Computed values

C3BrN (space group P21/m) by rVV10 (remark: doubtful: it relaxed to a cell whose proportions differ from the given one's by over 8%; without LO-TO splitting) → highest optical phonon frequency at Γ 2267 cm⁻¹
Sb2Se2Te (space group R-3m), at 6 GPa by r²SCAN+D3(BJ) (remark: without LO-TO splitting) → highest optical phonon frequency at Γ 213 cm⁻¹
GaIn<sub>3</sub>Sc<sub>4</sub>O<sub>12</sub> (space group P-1, #2) by DFT-PBEsol (remark: without LO-TO splitting) → highest optical phonon frequency at Γ 655 cm⁻¹
NKN (KNaNb<sub>2</sub>O<sub>6</sub>) (space group Pm, #6), -1.5% (001) biaxial strain by DFT-r2SCAN (remark: without LO-TO splitting) → highest optical phonon frequency at Γ 879 cm⁻¹
Hg<sub>3</sub>ZnMg<sub>2</sub>Se<sub>3</sub>Te<sub>3</sub> (space group Cm, #8) by DFT-HSE06 (remark: without LO-TO splitting) → highest optical phonon frequency at Γ 236 cm⁻¹
KHI<sub>2</sub> (space group I4/mcm, #140), -1.5% (001) biaxial strain by PET-OMat-S (machine-learned potential) (remark: without LO-TO splitting) → highest optical phonon frequency at Γ 788 cm⁻¹
Sn<sub>4</sub>Ge<sub>7</sub>Si (space group P3m1, #156) by DFT-r2SCAN (remark: without LO-TO splitting) → highest optical phonon frequency at Γ 362 cm⁻¹
AlB2-type zirconium boride (space group P6/mmm, #191), shear strain of +4.5% between the [11-20] and [1-100] directions by DFT-PBEsol (remark: without LO-TO splitting) → highest optical phonon frequency at Γ 845 cm⁻¹
Al<sub>3</sub>GaPAs<sub>3</sub> (space group Amm2, #38), -3% (001) biaxial strain by DFT-r2SCAN (remark: without LO-TO splitting) → highest optical phonon frequency at Γ 426 cm⁻¹
HgBa<sub>2</sub>O<sub>3</sub> (space group R-3m, #166) by DFT-PBEsol (remark: without LO-TO splitting) → highest optical phonon frequency at Γ 651 cm⁻¹
Hf2AlSi2 (space group Immm) by DFT-PBEsol (remark: without LO-TO splitting) → highest optical phonon frequency at Γ 452 cm⁻¹
Ni<sub>2</sub>W<sub>3</sub> (space group C2/m, #12) by EAM (force field) (remark: without LO-TO splitting) → highest optical phonon frequency at Γ 238 cm⁻¹